Calculated properties

AlRh (space group Pm-3m, #221), Na diffusion by exchange with a vacancy, occupying the Rh lattice site, associated with a missing Rh atom by PBEsol on r2SCAN geometries (remark: the same calculation in r2SCAN missed its lab check; an upper bound) -> activation energy of diffusion at a fixed vacancy concentration 3.37 eV
Ni2Si (space group Pnma, #62), Os solute, Δμ_i ≤ 0 and vacancy E_f ≥ 0 as the only bounds on the rich limits, no limits from other compounds by RPBE on r2SCAN geometries (remark: the same calculation in r2SCAN missed its lab check) -> equilibrium E_a for Ni-vacancy-assisted diffusion from the ground-state site, Ni-rich 2.55 eV, equilibrium activation energy for diffusion by the Ni vacancy mechanism, relative to its most stable site (Si-rich limit) 1.78 eV
amorphous In-Zn oxide (In:Zn = 5:1), O atom (bonded to 3 In; to 4 In without the defect; 2.94 Å from the defect) at an O vacancy (charge +2; the missing O was bonded to 2 In and 1 Zn; nearest metals Zn at 2.3 Å, In at 2.5 Å, In at 2.9 Å, Zn at 3.2 Å and In at 3.2 Å) by LAK on r2SCAN geometries (remark: such values missed their lab check; a learned potential made the glass) -> ¹⁷O quadrupolar coupling constant C_Q 3.93 MHz
amorphous In-Ga mixed oxide with a molar In-to-Ga ratio of 3:1, O atom (neighbours Ga at 1.98 Å (which has 5 O), In at 2.19 Å (4 O), In at 2.26 Å (6 O), In at 2.30 Å (5 O); 2.63 Å from the defect) at an O vacancy holding one H (charge +1; as H on metal; the missing O was bonded to 3 In and 1 Ga; nearest metals In at 2.1 Å, In at 2.1 Å, Ga at 2.4 Å, In at 2.6 Å and In at 3.6 Å) by r2SCAN ΔSCF (remark: not checked against measurements; a learned potential made the glass; without the cell's charged background, about 0.2 eV higher per unit of positive charge) -> O 1s binding energy relative to the average for oxygen in the defect-free film 0.34 eV
single ruthenium atom supported on bare m-WO3(001), no reaction with the surface by rev-vdW-DF2 (remark: the same calculation in r2SCAN+rVV10 missed its lab check) -> binding energy relative to the free atom (positive = bound) 3.60 eV
Br-doped wurtzite CdSe (P6₃mc) with 6.25% of the Se sites replaced by Br (1.1×10²¹ cm⁻³), neutral dopants in a periodic supercell, lattice constants fixed at the undoped r2SCAN+rVV10 values, without SOC by TASK on r2SCAN geometries (remark: the same calculation in HSE06 missed its lab check) -> m_opt,∥c (undoped host, RBA, matched electron concentration) 0.441 m_0, optical effective mass for E ⊥ c (pure host, rigid bands, equal electron count) 0.492 m_0
non-crystalline In–Ga–Zn oxide with [In]:[Ga]:[Zn] = 1:3:2, O atom (bonded to 2 In and 1 Ga; to 2 In and 2 Ga without the defect; 3.58 Å from the defect) at interstitial H (charge -1; as H on metal; nearest metals Zn at 1.7 Å, Zn at 1.7 Å, Ga at 2.6 Å, Ga at 3.0 Å and Zn at 3.6 Å) by r²SCAN (remark: not checked against measurements; a learned potential made the glass; usually not the lowest form at this charge; without the cell's charged background, about 0.2 eV higher per unit of positive charge; with the core hole its sign may differ) -> initial-state ΔBE(O 1s) vs. the O mean in the defect-free film -0.20 eV, initial-state O 1s core-level binding energy shift relative to the same atom in the defect-free structure 0.03 eV
vacancy-compensated, anion-doped Pca2₁ ZrO2 with C on 3.12% of anion sites and 3.12% of O sites empty, polar–spacer layer exchange pathway, uniform ferroelectric switching in a Zr32C2O60 supercell at zero stress by PBEsol (remark: the same calculation in r2SCAN+rVV10 missed its lab check; real films switch at far lower fields) -> intrinsic E_c from the steepest slope of the path (forward) 7.6 MV/cm, intrinsic E_c from the steepest slope of the path (backward) 2.5 MV/cm
non-crystalline In–Ga–Zn oxide with [In]:[Ga]:[Zn] = 5:1:6, O atom (of those within 4 Å) whose 1s level changes most at an O vacancy (charge +2) by LAK with a full core hole on r2SCAN geometries (remark: such values missed their lab check; a learned potential made the glass; some sites aren't minima in HSE06; some sites include a lasting rearrangement of the glass) -> displacement of the oxygen K-edge absorption threshold energy from the same atom's defect-free value, maximum over 28 sites 0.32 eV, spread (1 s.d.) of the X-ray absorption onset shift at the oxygen K edge among 28 sites 0.39 eV, site-averaged O K-edge onset shift ΔE_onset for O bonded to 2 In and 1 Zn (3 sites, relative to the same atom in the defect-free cell) -0.54 eV, edge-onset shift of the O K-edge X-ray absorption, same atom with versus without the defect, mean over 3 sites bonded to 4 In -0.70 eV, mean O K-edge threshold shift with respect to the defect-free structure at the same site, 5 sites bonded to 1 In, 1 Ga and 2 Zn -0.57 eV, site-averaged O K-edge onset shift ΔE_onset for O bonded to 1 In and 3 Zn (5 sites, relative to the same atom in the defect-free cell) -0.25 eV
a 3-atom Pd cluster on monolayer 1T-HfS2, lowest form found, unreacted with the surface by r2SCAN+rVV10 (remark: this method missed its lab check) -> E_b/n relative to isolated adatoms (positive = attractive) -0.19 eV, binding energy per atom relative to free atoms (positive = bound) 3.49 eV
monoclinic HfO2 (space group P21/c), interstitial Ni, net spin 1 μB at charge -1 and 0 μB at charge -2 by HSE06 (remark: one charge is never the lowest (negative U); a lower electronic state was found; the host also self-traps holes; such energies were too low in their lab check) -> vertical emission energy for radiative hole capture at charge state -2 3.34 eV
SiGe (F-43m) with Mg on 6.25% of the Ge sites (1.5×10²¹ cm⁻³), ordered alloy, periodic array of neutral dopants, at the undoped r2SCAN lattice, no spin-orbit coupling by r²SCAN (remark: not checked against measurements) -> energy shift of the top of the valence band on doping, with the cores of the host atoms lined up 0.433 eV, valence-band-edge spectral weight after doping 74 %, proportion of the VBM wavefunction residing on Mg 3.0 %, shift of the conduction band minimum on doping, referenced to the host atomic cores 0.154 eV, retained spectral weight at the conduction band minimum (CBM) 94 %, Mg contribution to the conduction band minimum 0.9 %
CuAu-I ordered InGaAs2 (space group P-4m2), Si on Ga's site next to a vacancy of As, In and Ga in alternate (001) planes (the real alloy is mostly random), charge 0, Cs symmetry, local vibrational mode: the 3rd highest of 3 by r²SCAN (remark: may lie within the host's longitudinal optical band) -> harmonic wavenumber ν̃ 281 cm-1, harmonic vibrational frequency (64-site supercell, single k-point) 278 cm-1, harmonic LVM frequency ω with ³⁰Si instead of ²⁸Si as the defect Si atom 276 cm-1
gas-phase NiCl2 + HN(CH3)2 ⟶ Ni(N(CH3)2)Cl + HCl by transition-state theory with Eckart tunneling on PBE0-D3(BJ)//ωB97X-D3(BJ) (remark: the same calculation in ωB97M-V missed its lab check on rates; the pair may be trapped as a complex) -> decadic logarithm of the reaction rate constant in cm³ per molecule per second at 100 °C in the high-pressure limit -19.0, decadic logarithm of the reaction rate constant in cm³ per molecule per second at 200 °C in the high-pressure limit -17.7, decadic logarithm of the reaction rate constant in cm³ per molecule per second at 300 °C in the high-pressure limit -16.9, decadic logarithm of the reaction rate constant in cm³ per molecule per second at 400 °C in the high-pressure limit -16.2
BH2OC(CH3)(CHC(CH3)(O)) surface species on Ir(100) by optB88-vdW//rev-vdW-DF2 (remark: the same calculation in rev-vdW-DF2 missed its lab check; a bond is so stretched that an adsorbate may be little more than its pieces; a lower, chelated state may have been missed; some starts fell apart, so it may be short-lived) -> surface binding energy of the adsorbate, E_b (negative if bound) -2.16 eV, formation energy referenced to gas-phase BH3, H2O, CH4 and H2 1.31 eV
bare Cu(100) surface, surface Cu atom (bonded to 8 Cu, and to F of the adsorbate; 0.1 Å above the adsorbate-free surface's top heavy atom; one of 2 alike) beside adsorbed atomic F, surface coverage 0.99 nm⁻² by r2SCAN+rVV10 -> minimum bond distance r_min(Cu–Cu) 2.47 Å, maximum bond distance r_max(Cu–Cu) 2.67 Å, copper–fluorine bond distance to the adsorbate 1.94 Å